Simulation summary

- CaCu5-type SrCu5, (10-10)-oriented surface: r²SCAN (remark: on the SrCu side of (10−10), N next to Sr, H to Cu) barrier to splitting gaseous NH3 in r2SCAN 0.06 eV, barrier to splitting adsorbed NH3 in r2SCAN 0.73 eV, transition-state energy for splitting NH3 in r2SCAN 0.06 eV, energy of NH3's fragments side by side in r2SCAN -1.63 eV
- LaCoSn2 [Cmcm], (110)-oriented surface: r²SCAN (remark: on (110), N next to La, H to La and Sn) barrier to splitting gaseous NH3 in r2SCAN 0.08 eV, barrier to splitting adsorbed NH3 in r2SCAN 0.92 eV, transition-state energy for splitting NH3 in r2SCAN 0.08 eV, energy of NH3's fragments side by side in r2SCAN -0.82 eV
- LiSrAs [Pnma], (210)-oriented surface: r²SCAN (remark: on (210), with the saddle 0.07 eV below the gas) barrier to splitting gaseous NH3 in r2SCAN 0.00 eV
- Sr5In4 [C2/m], (100)-oriented surface: r²SCAN (remark: on (100), N next to Sr, H to In and Sr) barrier to splitting gaseous NH3 in r2SCAN 0.17 eV, barrier to splitting adsorbed NH3 in r2SCAN 0.90 eV, transition-state energy for splitting NH3 in r2SCAN 0.17 eV, energy of NH3's fragments side by side in r2SCAN -1.29 eV